Simulation summary

a hydrogen-like model (on r²SCAN's band mass) gives the H interstitial (H_i) in Cd2OTe (#122) (remark: a hydrogen-like estimate) a defect's donor level by HSE06, below the conduction-band bottom of 0.01 eV and a defect's deepest level by HSE06, from the nearer band edge of 0.01 eV.
a hydrogen-like model (on r²SCAN's band mass) predicts that the H interstitial (H_i) in CdHg3Se4 (#31) (remark: a hydrogen-like estimate) has a defect's donor level by HSE06, below the conduction-band bottom of 0.00 eV and a defect's deepest level by HSE06, from the nearer band edge of 0.00 eV.
the study of a defect in HSE06 (in r²SCAN's lattice) gives Co on Ca's site in wollastonite (CaSiO3) (P-1) a defect's donor level by HSE06, below the conduction-band bottom of 5.46 eV, a defect's acceptor level by HSE06, above the valence-band top of 5.43 eV and a defect's deepest level by HSE06, from the nearer band edge of 1.25 eV.
the study of a defect in HSE06 (in r²SCAN's lattice) gives Co on the Cd site (Co_Cd) in Cd2OS (#122) a defect's donor level by HSE06, below the conduction-band bottom of 0.89 eV and a defect's deepest level by HSE06, from the nearer band edge of 0.45 eV.
the study of a defect in HSE06 (with r²SCAN's lattice and size correction) gives interstitial O (O_i) in ilmenite lithium metaniobate a defect's donor level by HSE06, below the conduction-band bottom of 4.03 eV, a defect's acceptor level by HSE06, above the valence-band top of 3.11 eV and a defect's deepest level by HSE06, from the nearer band edge of 2.50 eV.
the study of a defect in HSE06 (with r²SCAN's lattice and size correction) predicts that Cl on the O site (Cl_O) in barium hexatitanate (#2) has a defect's donor level by HSE06, below the conduction-band bottom of 0.67 eV and a defect's deepest level by HSE06, from the nearer band edge of 0.67 eV.
the study of a defect in HSE06 (with r²SCAN's lattice and size correction) gives Se on the Sn site (Se_Sn) in SnLa2O5 (#62) a defect's donor level by HSE06, below the conduction-band bottom of 2.65 eV and a defect's deepest level by HSE06, from the nearer band edge of 1.84 eV.
a hydrogen-like model (on r²SCAN's band mass) predicts that interstitial H in Ba6Ge2O (P21/c) (remark: a hydrogen-like estimate) has a defect's donor level by HSE06, below the conduction-band bottom of 0.01 eV and a defect's deepest level by HSE06, from the nearer band edge of 0.01 eV.
the study of a defect in HSE06 (with r²SCAN's lattice and size correction) gives Sn on the Y site (Sn_Y) in Y2Ba2O5 (#12) a defect's donor level by HSE06, below the conduction-band bottom of 1.18 eV, a defect's acceptor level by HSE06, above the valence-band top of 3.18 eV and a defect's deepest level by HSE06, from the nearer band edge of 1.18 eV.
a hydrogen-like model (on r²SCAN's band mass) gives Sn on the In site (Sn_In) in In2GeSe (#122) (remark: a hydrogen-like estimate) a defect's donor level by HSE06, below the conduction-band bottom of 0.00 eV and a defect's deepest level by HSE06, from the nearer band edge of 0.00 eV.
the study of a defect in HSE06 (with r²SCAN+rVV10's lattice and size correction) gives interstitial Co in 2H-MoS2 (P63/mmc) a defect's donor level by HSE06, below the conduction-band bottom of 0.26 eV, a defect's acceptor level by HSE06, above the valence-band top of 1.32 eV and a defect's deepest level by HSE06, from the nearer band edge of 0.26 eV.
the study of a defect in HSE06 (with r²SCAN+rVV10's lattice and size correction) predicts that Tc on the As site (Tc_As) in arsenolite (arsenious oxide) (#227) has a defect's donor level by HSE06, below the conduction-band bottom of 3.08 eV, a defect's acceptor level by HSE06, above the valence-band top of 4.67 eV and a defect's deepest level by HSE06, from the nearer band edge of 2.34 eV.